{"formula": "PtAl intermetallic", "sg": "P213, no. 198", "case": "aluminum vacancy", "xc": "PBEsol + defect scattering theory", "remark": "not checked against measurements; only the initial slope, as a whole at.% may add far less; spin-orbit coupling would change it", "specific residual resistivity (dilute limit) [μΩ cm per at.%]": 208}
{"formula": "low-density amorphous InGaZnO4 (5.24 g/cm³)", "case": "O atom (bonded to 1 In, 2 Ga and 1 Zn; to 1 In, 1 Ga and 1 Zn without the defect; 3.36 Å from the defect) at an O vacancy holding one H (charge -1; as H on metal; the missing O was bonded to 1 In, 2 Ga and 1 Zn; nearest metals Zn at 1.6 Å, In at 2.0 Å, Ga at 2.3 Å, In at 3.2 Å and Ga at 3.4 Å)", "xc": "r2SCAN", "remark": "not checked against measurements; a learned potential made the glass; it may ionize in a larger cell; metals trap two of the electrons, and in HSE06 such forms are almost never as stable as charge +1; without the cell's charged background, about 0.2 eV higher per unit of positive charge; with the core hole its sign may differ", "O 1s BE shift (initial state only) vs. mean O BE of the defect-free film [eV]": -0.07, "O 1s binding energy shift in the initial-state approximation, relative to the same atom without the defect [eV]": 0.61}
{"formula": "monoclinic (P21/c) Hf0.5Zr0.5O2 with Y on 6.25% of cation sites and F on 3.12% of anion sites", "case": "fully relaxed Hf15Zr15Y2O62F2 supercell, one special quasi-random structure", "xc": "LDA", "remark": "not checked against measurements", "orientationally averaged ε_∞": 5.01}
{"formula": "Ga and La co-doped wurtzite AlN (12.5% and 12.5% of cation sites, respectively)", "case": "single-domain, fully relaxed Al36Ga6La6N48 supercell, one special quasi-random structure", "xc": "r2SCAN+rVV10", "remark": "not checked against measurements", "piezoelectric coefficient e33 [C/m2]": 1.48, "piezoelectric coefficient e31 [C/m2]": -0.52, "piezoelectric coefficient e15 [C/m2]": -0.55, "e31,f piezoelectric coefficient of a substrate-clamped film [C/m2]": -1.03}